r2SCAN gives antipolar Hf₀.₅Zr₀.₅O₂ (orthorhombic, Pbca, No. 61) with site occupancies of 6.25% La (cation) and 3.12% F (anion) (fully relaxed, single Hf₁₅Zr₁₅La₂O₆₂F₂ SQS) (remark: not checked against measurements) an energy relative to the polar orthorhombic Pca2_1 phase of -5.2 meV per formula unit.

HSE06 on r²SCAN+rVV10 geometries predicts that Si-doped Pbcn HfO₂ (3.12 cat.% Si) (fully relaxed, single Hf₃₁SiO₆₄ SQS) (remark: not checked against measurements) has an energy relative to the polar orthorhombic Pca2_1 phase of -17.3 meV per formula unit.